Calculated properties

Task: estimate the r²SCAN result for the (100) surface of CaPt3P (I4mm) (6.0 Å film).
Answer: WF 4.1 eV